Formula & Symmetry & System & Theory & Result \\
\hline
C1 O6 Sn2 & C2, #5 & - & PBE0@PBE & calculated smallest direct gap 4.012 eV \\
Hf1 S2 Se6 Ti3 & - & atomically thin sheet, at the lattice parameters of HfSn$_{3}$Se$_{6}$S$_{2}$ & r2SCAN & electron affinity 5.5 eV \\
B3 N5 Sc2 & R3m, #160 & - & PBEsol & density 3.632 g/cm³; mean distance to the nearest neighbour 1.679 Å; lattice constant a 2.861 Å; lattice constant c 37.21 Å; mean distance from the Sc site to its first shell of neighbours 1.972 Å \\
Co2 Cu2 Ni3 & R3m, #160 & (0001) biaxial strain, ε = -2% & PBE & strain normal to the (0001) plane 1.192 % \\